Simulation summary

When CuAsO3 in R-3 is calculated with r2SCAN meta-GGA, the volume per atom is 11 A^3/atom.